Within RPBE on r2SCAN geometries, P on W's site at the coherent twin boundary on (112) in W (Im-3m) (remark: not checked against measurements) is found to have a ΔE<sub>seg</sub> (site adjacent to the fault plane, nearest position, negative = segregation favored) of -0.115 eV and a segregation energy at the lowest-energy site near the fault (negative = bound) of -0.595 eV.
Within PBEsol on r2SCAN geometries, Ge on Pt's site at the intrinsic stacking fault on (111) in Pt (platinum) (Fm-3m) (remark: not checked against measurements; a lower structure may be missing; may be too low, as whole planes slid) is found to have a ΔE<sub>seg</sub> (site adjacent to the fault plane, nearest position, negative = segregation favored) of -0.484 eV.
Mg on Cd's site at the intrinsic stacking fault on (111) in CdTe (cadmium telluride) (F-43m) (charge 0) was studied in PBEsol on r2SCAN geometries (remark: not checked against measurements), where its ΔE<sub>seg</sub> (site adjacent to the fault plane, nearest position, negative = segregation favored) equals -0.007 eV.
Within DFT (r2SCAN), Mo on Ni's site at the antiphase boundary on (112) in NiAl (nickel monoaluminide) (Pm-3m) (with a shift of 1/2[11-1]) (remark: not checked against measurements) is found to have a ΔE<sub>seg</sub> (site adjacent to the fault plane, nearest position, negative = segregation favored) of -0.487 eV.
Within PBEsol on r2SCAN geometries, As on Al's site at the I1 stacking fault on (0001) in AlN (aluminum nitride) (P6<sub>3</sub>mc) (charge 0) (remark: not checked against measurements; a lower structure may be missing) is found to have a ΔE<sub>seg</sub> (site adjacent to the fault plane, nearest position, negative = segregation favored) of -0.238 eV.
Within HSE06 on r2SCAN geometries, interstitial He at the coherent twin boundary on (111) in BN (boron nitride) (F-43m) (a rotation twin, charge 0) (remark: not checked against measurements) is found to have an E<sub>seg</sub> at the most favorable fault site, negative for attraction to the fault of -0.732 eV.
Within r2SCAN (VASP), Au on Al's site at the intrinsic stacking fault on (111) in Al (aluminum) (Fm-3m) (remark: not checked against measurements) is found to have a ΔE<sub>seg</sub> (site adjacent to the fault plane, nearest position, negative = segregation favored) of 0.019 eV and a segregation energy at the lowest-energy site near the fault (negative = bound) of -0.033 eV.
Within r2SCAN+rVV10 on rescaled rev-vdW-DF2 geometries, Cl in place of one Mo atom 1.2 Å below the Si-terminated hexagonal MoSi2(10-11) surface (Cl relaxes off the site) (remark: the same calculation in rev-vdW-DF2 missed its lab check on pure metals; metastable, as the impurity lies lower away from the site; reference state: a host atom moved far off its site) is found to have a solute segregation energy (zero at the corresponding site 4.6 Å deep, negative where this site is more stable) of -4.24 eV.
C in place of one Si atom 4.5 Å below the Si-terminated CoSi2(111) surface was studied in rev-vdW-DF2 (remark: this method missed its lab check on pure metals; the thin clean slab is slightly more stable with its upper planes slid; a whole plane shifted sideways, so it may depend on the slab's size; in this small cell a structure with slid planes lies lower; reference state: a whole plane shifted sideways, so it may depend on the slab's size), where its solute segregation energy (zero at the corresponding site 6.1 Å deep, negative where this site is more stable) equals -0.16 eV.
Within DFT (r2SCAN), Sb on Nb's site at the top of the slip by 1/2[1-11] on (110) in Nb (niobium metal) (Im-3m) (remark: not checked against measurements) is found to have a ΔE<sub>seg</sub> (site adjacent to the fault plane, nearest position, negative = segregation favored) of -0.045 eV and a change in fault energy per 1% of sites, estimated for a dilute random solid solution of 10.7 mJ/m².
P replacing one Ni atom in the topmost atomic layer of the Ni-terminated (100) surface of δ-Ni<sub>2</sub>Si (axes b < a < c) was studied in BEEF-vdW on rescaled rev-vdW-DF2 geometries (remark: the same calculation in rev-vdW-DF2 missed its lab check on pure metals; metastable, as the impurity lies lower away from the site), where its solute segregation energy (zero at the corresponding site 4.4 Å deep, negative where this site is more stable) equals -2.38 eV.
Interstitial Na at the intrinsic stacking fault on (111) in InP (indium(III) phosphide) (F-43m) (charge +1) was studied in HSE06 on r2SCAN geometries (VASP) (remark: not checked against measurements; uncertain by about 0.005 eV from the potential step across the fault), where its minimum segregation energy over sites in the planar fault, for the side of the polar fault on which the defect has the lower energy, negative if bound to the fault equals -0.261 eV.
As_Ta in TaSi<sub>2</sub>(10-12) (Si-terminated, site depth 1.2 Å) was studied in rev-vdW-DF2 (remark: this method missed its lab check on pure metals; metastable, as the impurity lies lower away from the site; reference state: metastable, as a structure with a displaced host atom lies lower), where its solute segregation energy (zero at the corresponding site 4.2 Å deep, negative where this site is more stable) equals -1.72 eV.
Within PBEsol on r2SCAN geometries, Sc on Ru's site at the I1 stacking fault on (0001) in Ru (ruthenium metal) (P6<sub>3</sub>/mmc) (remark: not checked against measurements; the reference site may not be converged) is found to have a ΔE<sub>seg</sub> (site adjacent to the fault plane, nearest position, negative = segregation favored) of -0.361 eV.
Mn on Cd's site at the I2 stacking fault on (0001) in CdS (cadmium(II) sulfide) (P6<sub>3</sub>mc) (charge 0) was studied in DFT (r2SCAN) (remark: not checked against measurements), where its ΔE<sub>seg</sub> (site adjacent to the fault plane, nearest position, negative = segregation favored) equals 0.003 eV, its segregation energy at the lowest-energy site near the fault (negative = bound) equals 0.002 eV and its change in fault energy per 1% of sites, estimated for a dilute random solid solution equals 0.0 mJ/m².
Within PBEsol on r2SCAN geometries, Si on Al's site at the antiphase boundary on (112) in RuAl (ruthenium aluminide) (Pm-3m) (with a shift of 1/2[11-1], after sliding sideways from the ideal structure) (remark: not checked against measurements) is found to have a ΔE<sub>seg</sub> (site adjacent to the fault plane, nearest position, negative = segregation favored) of 0.212 eV and a segregation energy at the lowest-energy site near the fault (negative = bound) of 0.187 eV.
Within RPBE on rescaled rev-vdW-DF2 geometries, Pt in place of one Si atom 1.5 Å below the Si-terminated IrSi(011) surface (axes b < a < c) (remark: the same calculation in rev-vdW-DF2 missed its lab check on pure metals; reference state: a whole plane shifted sideways, so it may depend on the slab's size) is found to have a solute segregation energy (zero at the corresponding site 4.5 Å deep, negative where this site is more stable) of -0.48 eV.
Within DFT (r2SCAN), Be on Ta's site at the top of the slip by 1/2[1-11] on (110) in Ta (Im-3m) (remark: not checked against measurements) is found to have a ΔE<sub>seg</sub> (site adjacent to the fault plane, nearest position, negative = segregation favored) of -0.262 eV and a change in fault energy per 1% of sites, estimated for a dilute random solid solution of -10.9 mJ/m².
Ti on In's site at the antiphase boundary on (110) in InAs (indium(III) arsenide) (F-43m) (after sliding sideways from the ideal structure, charge +1) was studied in DFT (r2SCAN) (remark: not checked against measurements; the reference site may not be converged), where its ΔE<sub>seg</sub> (site adjacent to the fault plane, nearest position, negative = segregation favored) equals 0.657 eV and its segregation energy at the lowest-energy site near the fault (negative = bound) equals 0.024 eV.
Within rev-vdW-DF2, Ag in place of one Ni atom 0.7 Å below the Si-terminated NiSi2(111) surface (Ag relaxes off the site) (remark: this method missed its lab check on pure metals; reference state: metastable, as a structure with a displaced host atom lies lower) is found to have a solute segregation energy (zero at the corresponding site 3.8 Å deep, negative where this site is more stable) of -1.10 eV.
Within PBEsol on rescaled r2SCAN geometries (VASP), P on Ge's site at the extrinsic stacking fault on (111) in Ge (germanium) (Fd-3m) (charge +1) (remark: not checked against measurements) is found to have a ΔE<sub>seg</sub> (site adjacent to the fault plane, nearest position, negative = segregation favored) of -0.019 eV and a segregation energy at the lowest-energy site near the fault (negative = bound) of -0.023 eV.
Os on Ir's site at the intrinsic stacking fault on (111) in Ir (Fm-3m) was studied in DFT (r2SCAN) (remark: not checked against measurements), where its ΔE<sub>seg</sub> (site adjacent to the fault plane, nearest position, negative = segregation favored) equals -0.087 eV.
B on Si's site at the intrinsic stacking fault on (111) in Si (silicon) (Fd-3m) (charge 0, with its carrier, as in a heavily doped crystal) was studied in HSE06 on r2SCAN geometries (VASP) (remark: not checked against measurements; the cell has little or no gap; may be wrong, to judge by measurements), where its ΔE<sub>seg</sub> (site adjacent to the fault plane, nearest position, negative = segregation favored) equals -0.023 eV and its segregation energy at the lowest-energy site near the fault (negative = bound) equals -0.042 eV.
Within r2SCAN+rVV10 on rescaled rev-vdW-DF2 geometries, In in place of one Ni atom 0.5 Å below the Ni/Si-terminated NiSi(111) surface (axes b < a < c) (remark: the same calculation in rev-vdW-DF2 missed its lab check on pure metals; a host atom moved far off its site; reference state: metastable, as a structure with a displaced host atom lies over 1 eV lower) is found to have a solute segregation energy (zero at the corresponding site 4.0 Å deep, negative where this site is more stable) of -3.16 eV.
Be on Ga's site at the antiphase boundary on (110) in GaAs (gallium(III) arsenide) (F-43m) (after sliding sideways from the ideal structure, charge -1) was studied in PBEsol on rescaled r2SCAN geometries (VASP) (remark: not checked against measurements), where its ΔE<sub>seg</sub> (site adjacent to the fault plane, nearest position, negative = segregation favored) equals 0.236 eV and its segregation energy at the lowest-energy site near the fault (negative = bound) equals -0.007 eV.
Cu in place of one Si atom in the top plane of the Si-terminated ZrSi2(021) surface (axes c < a < b) was studied in rev-vdW-DF2 (remark: this method missed its lab check on pure metals; reference state: run without spin, though it may be magnetic), where its solute segregation energy (zero at the corresponding site 5.6 Å deep, negative where this site is more stable) equals 0.15 eV.
Within rev-vdW-DF2, F in place of one Ta atom 0.6 Å below the N-terminated ε-TaN(10-11) surface (F relaxes off the site) (remark: this method missed its lab check on pure metals; metastable, as the impurity lies over 1 eV lower away from the site; reference state: metastable, as a structure with a displaced host atom lies lower) is found to have a solute segregation energy (zero at the corresponding site 3.7 Å deep, negative where this site is more stable) of -3.43 eV.
Sn on Sb's site at the antiphase boundary on (110) in GaSb (gallium antimonide) (F-43m) (charge -1) was studied in PBEsol on rescaled r2SCAN geometries (VASP) (remark: not checked against measurements), where its ΔE<sub>seg</sub> (site adjacent to the fault plane, nearest position, negative = segregation favored) equals -0.192 eV.
Interstitial Li at the I1 stacking fault on (0001) in GaN (P63mc) (charge +1) was studied in HSE06 on r2SCAN geometries (remark: not checked against measurements), where its minimum segregation energy over sites in the planar fault, for the side of the polar fault on which the defect has the lower energy, negative if bound to the fault equals -0.284 eV.
Na on Zn's site at the coherent twin boundary on (111) in ZnSe (zinc(II) selenide) (F-43m) (a rotation twin, charge -1) was studied in DFT (r2SCAN) (remark: not checked against measurements), where its dopant segregation energy at the site closest to the fault plane, taken from the side of the polar fault with the lower dopant energy, negative values meaning segregation is favored equals -0.022 eV.
Within HSE06 on r2SCAN geometries (VASP), As on In's site at the intrinsic stacking fault on (111) in InSb (indium(III) antimonide) (F-43m) (charge 0) (remark: not checked against measurements; the reference site may not be converged) is found to have a ΔE<sub>seg</sub> (site adjacent to the fault plane, nearest position, negative = segregation favored) of -0.029 eV.
S on C's site at the triple Shockley stacking fault (5,3) on (0001) in SiC (silicon carbide) (P6<sub>3</sub>mc) (4H polytype, Zhdanov numbers counted towards the Si face, charge 0) was studied in HSE06 on r2SCAN geometries (VASP) (remark: not checked against measurements; the charge may not stay on the guest; a lower structure may be missing), where its E<sub>seg</sub> (site nearest the SF plane vs. bulk h site, negative = bound) equals -0.349 eV and its segregation energy at the most stable site near the fault (relative to the bulk hexagonal site, negative if bound) equals -0.789 eV.